Computed values

## ordered Cd<sub>0.5</sub>Zn<sub>0.5</sub>Te (P1, triclinic), Li on the Zn site (site 1 of 3), 1/6 substitution
PET-OMat-S (machine-learned potential) results
ΔE<sub>sub</sub>: -0.43 eV

## MgPb<sub>3</sub>Sn<sub>2</sub>S<sub>6</sub> (P3m1, trigonal), Cl on the S site (site 6 of 6), 1/18 substitution
PET-OMat-S (machine-learned potential) results
ΔE<sub>sub</sub>: -0.72 eV

## zinc blende gallium(III) nitride
DFT (r2SCAN) results
median optical excitation energy: 8.102 eV

## LaPtBi (lanthanum platinum bismuthide) (P6<sub>3</sub>mc, hexagonal), neutral Pt-site vacancy, 54-atom simulation cell
DFT-PBEsol results
remark: doubtful
density of states within about 0.4 eV of the Fermi energy: 0.254 states/eV per atom

## LiCaAs(001) (Pnma, orthorhombic), 7.8 Å thick film
MS0 results
electron affinity χ: 1.67 eV

## anti-CdI2-type Ti2O (P-3m1)
WC results
density of states within about 0.4 eV of the Fermi energy: 0.418 states/eV per atom

## SrSnS2 (P21/m), (010) surface, 6.2 Å film
HSE12s results
calculated band gap E<sub>g</sub>: 1.05 eV

## ordered Ga<sub>0.5</sub>Al<sub>0.5</sub>Se<sub>0.5</sub>S<sub>0.5</sub> (P-3m1, trigonal), neutral S-site vacancy, 32-atom supercell, referenced to the pure elements
HSE06+D3(BJ) results
remark: doubtful: it includes the strain energy of another functional's geometry
formation enthalpy: 3.48 eV

## MgPtAl<sub>5</sub> (P4/mmm, tetragonal), Ga on the Al site (11-fold site), 1/20 substitution
BEEF-vdW results
remark: doubtful: it includes the strain energy of another functional's geometry
ΔE<sub>sub</sub>: 0.17 eV

## MnFe4Co (P3m1)
hybrid DFT (HSE06) results
calculated band gap E<sub>g</sub>: 0.00 eV

## PdAgBr<sub>6</sub> (C2/m, monoclinic)
vdW-DF2 results
density of states within about 0.4 eV of the Fermi energy: 0.491 states/eV per atom

## MnFe<sub>2</sub>Pd<sub>4</sub>Ni<sub>5</sub> (P4/mmm, tetragonal), Pt on the Ni site (next to 4 Mn and 8 Ni), 20% Pt doping
DFT-PBEsol results
length of lattice vector a: 3.712 Å
c: 11.03 Å
avg. dopant–NN distance (12 neighbors): 2.599 Å
change in average atomic volume: 3.377 %